At the RPA@PBEsol//r²SCAN+rVV10 level, AlMe3 adsorbed on 4H-SiC(0001), with one OH on each top Si atom (not dissociated, surface concentration 1.02E14 cm-2) (remark: not checked against measurements; an idealized termination; counts from the monomer, though the vapour can be largely dimers) shows an electronic adsorption energy ΔE_ads, exothermic negative of -0.56 eV.
According to RPBE-D3//r²SCAN+rVV10, atomic Cl adsorbed on β-Si3N4(0001) with 6.0 Si-H and 6.0 NH per nm² (0.67/nm² coverage) (remark: not checked against measurements; the gap nearly closes, so it's sensitive to the cell and method) has an electronic adsorption energy ΔE_ads, exothermic negative of -1.33 eV and an adsorption energy with respect to 1/2 Cl2(g) of -0.04 eV.
At the r²SCAN+rVV10 level, hexafluorobutadiene adsorbed on amorphous HfO2 with 6.7 OH per nm² (coverage 0.84 per nm², intact) (remark: not checked against measurements; one small patch, and a learned potential made the glass) shows an electronic adsorption energy ΔE_ads, exothermic negative of -0.86 eV.
According to r²SCAN+rVV10//rev-vdW-DF2, Al(EtCp)Cl2 adsorbed on Al/Co-terminated CoAl(110) (remark: the same calculation in rev-vdW-DF2 missed its lab check; the slab's lower magnetic state isn't used) has an adsorbate binding energy (negative = attractive) of -3.68 eV and an energy of formation from Al(s), CH4(g), HCl(g) and H2(g) of 1.77 eV.
According to vdW-DF2, BMe3 adsorbed on bare TiN(100) (coverage 0.86 per nm², intact) (remark: the same calculation in r2SCAN+rVV10 missed its lab check) has an electronic adsorption energy ΔE_ads, exothermic negative of -0.46 eV.
At the r²SCAN+rVV10 level, HfCl4 on α-cristobalite SiO2 (101) with 4.9 NH2 per square nanometre (not dissociated, surface concentration 0.61E14 cm-2) (remark: not checked against measurements; the surface is metastable, as it has a lower form) shows an electronic adsorption energy ΔE_ads, exothermic negative of -1.72 eV.
At the r²SCAN+rVV10 level, EtOH adsorbed on Ru(0001), with a full layer of H in fcc hollows (not dissociated, surface concentration 0.99E14 cm-2) (remark: not checked against measurements) shows an electronic adsorption energy ΔE_ads, exothermic negative of -0.39 eV.
According to r²SCAN+rVV10, acetylacetone (enol) adsorbed on fluorinated wurtzite ZnO(10-10), with 11.9 F per nm² (not dissociated, surface concentration 0.75E14 cm-2) (remark: not checked against measurements; the surface is metastable, as it has a lower form; at best metastable, as a reacted form is lower in r2SCAN+rVV10; a bond of the surface opens) has an electronic adsorption energy ΔE_ads, exothermic negative of -1.31 eV.
At the rev-vdW-DF2//r²SCAN+rVV10 level, HfCp(NMe2)3 adsorbed on hydroxylated hexagonal La2O3(0001), with 10.0 OH per nm² (coverage 0.83 per nm², intact) (remark: not checked against measurements; one of several forms of this termination; the surface is metastable, as it has a lower form) shows an electronic adsorption energy ΔE_ads, exothermic negative of -0.98 eV.
According to rev-vdW-DF2, SiH2F2(ads) on CoSi(100) with Co/Si termination (remark: this method missed its lab check; some starts fell apart, so it may be short-lived) has an adsorbate binding energy (negative = attractive) of -1.21 eV and a formation energy relative to HF(g), SiH4(g) and H2(g) of -3.68 eV.
At the optB88-vdW//rev-vdW-DF2 level, N2* on Si-terminated C54-TiSi2(111) (remark: the same calculation in rev-vdW-DF2 missed its lab check) shows an adsorbate binding energy (negative = attractive) of -0.35 eV and a formation energy referenced to gas-phase NH3 and H2 of 1.20 eV.
According to rev-vdW-DF2//r²SCAN+rVV10, adsorbed CO2 on the hydroxylated (-111) surface of monoclinic ZrO2, with 4.5 bridging OH groups per nm² (not dissociated, surface concentration 0.75E14 cm-2) (remark: not checked against measurements; a bond of the surface opens) has an electronic adsorption energy ΔE_ads, exothermic negative of -0.86 eV.
At the rev-vdW-DF2//r²SCAN+rVV10 level, H2O2 adsorbed on Si(111), with one CH3 on each top Si atom (coverage 0.87 per nm², intact) (remark: not checked against measurements; at best metastable, as a reacted form is lower in r2SCAN+rVV10) shows an electronic adsorption energy ΔE_ads, exothermic negative of -0.17 eV.
According to HSE06-D3//r²SCAN+rVV10, atomic H adsorbed on bare diamond(100), with symmetric dimers (2×1) (0.99/nm² coverage) (remark: the same calculation in r2SCAN+rVV10 missed its lab check) has an electronic adsorption energy ΔE_ads, exothermic negative of -4.05 eV and an adsorption energy with respect to 1/2 H2(g) of -1.78 eV.
According to ωB97M-V//r²SCAN+rVV10, NH3 adsorbed on GaN(10-10) with one NH2 on each top Ga and one H on each top N (not dissociated, surface concentration 1.01E14 cm-2) (remark: not checked against measurements) has an electronic adsorption energy ΔE_ads, exothermic negative of -0.39 eV.
According to optB88-vdW//rev-vdW-DF2, Al(C2H5)2I adsorbed on Al-terminated Al3Ti(110) (remark: the same calculation in rev-vdW-DF2 missed its lab check; some starts fell apart, so it may be short-lived) has an adsorbate binding energy (negative = attractive) of -1.40 eV and an energy of formation from Al(s), CH4(g), HI(g) and H2(g) of 0.22 eV.
According to RPBE-D3//r²SCAN+rVV10, 1-dimethylamino-2-methyl-2-propanol adsorbed on hydroxylated α-Al2O3(0001), with 15.3 bridging OH per nm² (not dissociated, surface concentration 0.73E14 cm-2) (remark: not checked against measurements) has an electronic adsorption energy ΔE_ads, exothermic negative of -1.08 eV.
At the rev-vdW-DF2 level, SiH3Cl adsorbed on Si-terminated tetragonal WSi2(112) (remark: this method missed its lab check) shows an adsorbate binding energy (negative = attractive) of -0.34 eV and a formation energy relative to SiH4(g), HCl(g) and H2(g) of -1.09 eV.
At the rev-vdW-DF2 level, CpH adsorbed on Si-terminated tetragonal MoSi2(112) (remark: this method missed its lab check) shows an adsorbate binding energy (negative = attractive) of -1.83 eV and a formation energy referenced to gas-phase CH4 and H2 of 4.17 eV.
According to r²SCAN+rVV10//rev-vdW-DF2, cyclo-[C(CH2CH3)(SiI3)CHCHCHCH] on Si-terminated CoSi2(111) (remark: the same calculation in rev-vdW-DF2 missed its lab check) has an adsorbate binding energy (negative = attractive) of -0.83 eV and an energy of formation from CH4(g), SiH4(g), HI(g) and H2(g) of 5.04 eV.
At the ωB97M-V//r²SCAN+rVV10 level, RuCp2 adsorbed on bare MgO(100) (coverage 0.71 per nm², intact) (remark: not checked against measurements) shows an electronic adsorption energy ΔE_ads, exothermic negative of -0.62 eV.
At the optB88-vdW//rev-vdW-DF2 level, Al(CH3CH(CH3)O)I2 bound to the Al termination of γ-TiAl(110) (remark: the same calculation in rev-vdW-DF2 missed its lab check; some starts fell apart, so it may be short-lived) shows an adsorbate binding energy (negative = attractive) of -2.88 eV and a formation energy (reference states: Al(s), CH4(g), H2O(g), HI(g), H2(g)) of -3.67 eV.
At the rev-vdW-DF2 level, MoCl5 on Ir(111) precovered with 0.25 ML O in fcc sites, (2×2) cell (not dissociated, surface concentration 0.98E14 cm-2) (remark: not checked against measurements; at best metastable, as a reacted form is lower in r2SCAN+rVV10; a bond of the surface opens) shows an electronic adsorption energy ΔE_ads, exothermic negative of -3.03 eV.
At the r²SCAN+rVV10 level, acetic acid adsorbed on bare θ-TaN(0001), ending in Ta (coverage 1.12 per nm², intact) (remark: this method missed its lab check; the surface is metastable, as it has a lower form; at best metastable, as a reacted form is lower in r2SCAN+rVV10) shows an electronic adsorption energy ΔE_ads, exothermic negative of -2.85 eV.